compound	space group	case	method	result	lab value
GeSe	R3m, #160	-	r2SCAN	mass density 5.28 g cm⁻³; decomposition energy ΔEd (compound minus competing phases) 68 meV per atom; atomisation energy per atom 3.37 eV/atom	GeSe (Pnma): cohesive energy 642 kJ/mol (heats of formation); GeSe (orthorhombic, Pnma): density 5.6 g/cm³ (298 K)
ordered ZnHf0.5Ti0.5N2	Pm, #6	-	r2SCAN	mass density 7.55 g cm⁻³; decomposition energy ΔEd (compound minus competing phases) 33 meV per atom; atomisation energy per atom 5.23 eV/atom	-
Be2TeSe	P-4m2	-	r2SCAN+rVV10	mass density 4.74 g cm⁻³; decomposition energy ΔEd (compound minus competing phases) 42 meV per atom; atomisation energy per atom 3.91 eV/atom	-
MgTeO4	I-4	no spin	r2SCAN	mass density 2.73 g cm⁻³; atomisation energy per atom 4.08 eV/atom	-
Ag2NbSbO6	R3	-	r2SCAN	mass density 6.38 g cm⁻³; decomposition energy ΔEd (compound minus competing phases) 54 meV per atom; atomisation energy per atom 4.72 eV/atom	-
ScZr3MoTc7	Pmm2, #25	-	r2SCAN	mass density 9.26 g cm⁻³; decomposition energy ΔEd (compound minus competing phases) 77 meV per atom; atomisation energy per atom 6.14 eV/atom; N(EF) 0.56 per eV per atom	-
ordered Mg0.5Zn0.5AlSbTe	Pmn21, #31	-	r2SCAN	mass density 4.41 g cm⁻³; decomposition energy ΔEd (compound minus competing phases) 13 meV per atom; atomisation energy per atom 3.03 eV/atom	-
ZnInOF3	Amm2, #38	-	r2SCAN+rVV10	mass density 5.59 g cm⁻³; decomposition energy ΔEd (compound minus competing phases) 61 meV per atom; atomisation energy per atom 4.07 eV/atom	-
CaSnTe2	R-3m	-	r2SCAN	mass density 5.22 g cm⁻³; decomposition energy ΔEd (compound minus competing phases) 50 meV per atom; atomisation energy per atom 3.52 eV/atom	-
KBeZn12	Fm-3c, #226	-	MS2	mass density 6.56 g cm⁻³; N(EF) 0.13 per eV per atom	-
Y3MgO	Pm-3m, #221	-	r2SCAN	mass density 4.51 g cm⁻³; decomposition energy ΔEd (compound minus competing phases) 28 meV per atom; atomisation energy per atom 4.69 eV/atom; N(EF) 0.45 per eV per atom	-
ScAlCO	R-3m, #166	-	r2SCAN+rVV10	mass density 3.59 g cm⁻³; decomposition energy ΔEd (compound minus competing phases) 15 meV per atom; atomisation energy per atom 6.58 eV/atom	-